First-principles data

Task: estimate the optB88-vdW//rev-vdW-DF2 result for HCHO adsorbed on Ru(0001) precovered with 1.9 chd per nm² (1.59 nm² cell, chd: 1,3-cyclohexadiene) (remark: the same calculation in rev-vdW-DF2 missed its lab check on clean surfaces; the clean surface's cell may differ in width).
Answer: change in adsorption energy relative to the clean surface (positive = weaker binding) -0.10 eV

Q: What does r2SCAN+rVV10//rev-vdW-DF2 give for the CH3CH2O adsorbate on the Rh(111) slab with a pre-existing adlayer of 1.9 Cp rings/nm² (1.57 nm² cell) (remark: the same calculation in rev-vdW-DF2 missed its lab check on clean surfaces; the slab's lower magnetic state isn't used; the clean surface's cell may differ in width)?
A: The change in adsorption energy relative to the clean surface (positive = weaker binding) is 0.19 eV.